Calculated properties

Crystal, Symmetry, Functional, Result
half-Heusler HfPtGe, -, r2SCAN meta-GGA, bulk modulus 164 GPa
C12H8AgN2O4, P21/c, r2SCAN+rVV10, shear modulus 8.1 GPa; Young's modulus 21.6 GPa; Poisson ratio 0.34; density 2.19 g/cm³; hydrostatic bulk modulus 15.8 GPa; universal anisotropy index 9.3
Sr3Ag4Si2, C2/m, r2SCAN meta-GGA, volume 25.8 Å³ per atom
SrCaCoF6, P-31c, HSE06 hybrid DFT, calculated least direct gap 5.26 eV
Ca2CeHfAs4, P2/m, r2SCAN meta-GGA, electron mass (along b) 0.36 m_e; electron mass (at 4° from [101]) 0.55 m_e; electron mass (at 5° from [10−1]) 3.0 m_e
Cs4NaU3O12, Im-3m, r2SCAN meta-GGA, unscreened plasma energy of free electrons 0.66 eV; lowest plasmon 0.68 eV; width of clear window above plasmon 0.00 eV; sunlight absorbed by an opaque piece 87 %; daylight through a 10 nm film 93 %; mean interband ε2 from 800 to 2500 nm 1.2
C16H12CdN6O4, C2/c, r2SCAN+rVV10, "electrons per atom (filled shells, N 2p) 3.4; band centre from the valence band top (filled shells, N 2p) -4.97 eV; electrons per atom (filled shells, H 1s) 0.6; band centre from the valence band top (filled shells, H 1s) -6.24 eV"
La6Ni2Ru, P21/c, r2SCAN meta-GGA, plasma frequency 1.81 eV; rms Fermi velocity 1.96 ×10⁵ m/s; resistivity times mean free path 32.1 ×10⁻¹⁶ Ω m²; lowest plasma frequency 1.77 eV; highest plasma frequency 1.86 eV; resistivity times mean free path along best axis 29.7 ×10⁻¹⁶ Ω m²
TiNiIr2, P4/mmm, r2SCAN meta-GGA, mean Bader basin volume (Ti) 8.3 Å³; mean Bader basin volume (Ni) 10.8 Å³; mean Bader basin volume (Ir) 17.2 Å³
ZrCoRhIn, F-43m, r2SCAN meta-GGA, bulk modulus 160 GPa
WCl3 (tungsten trichloride), P1, r2SCAN+U+rVV10, electron effective mass 11.00 electron masses
Sr3Cu2In7, R-3m, r2SCAN meta-GGA, formation energy -0.39 eV per atom
VMnB4, I-4m2, r2SCAN meta-GGA, magnetic moment 0.00 μB per atom
CaFe3Ti4O12, Im-3, r2SCAN+U shifted to the HSE06 gap, refractive index at long wavelengths 2.43; electronic permittivity 5.89; refractive index at 589 nm 2.65; onset of direct absorption at 1 per μm 2.34 eV; calculated onset above band gap 0.32 eV; onset of direct absorption at 10 per μm 2.77 eV
In3Te, P63/mmc, r2SCAN+rVV10, interband ε2 (0.5 eV) 60; interband ε2 (0.75 eV) 47; interband ε2 (1 eV) 39; interband ε2 (1.25 eV) 41; interband ε2 (1.5 eV) 45; interband ε2 (2 eV) 34
MgRuB2, Pnma, r2SCAN meta-GGA, mean Bader basin volume (Mg) 5.2 Å³; mean Bader basin volume (Ru) 17.9 Å³; mean Bader basin volume (B) 10.2 Å³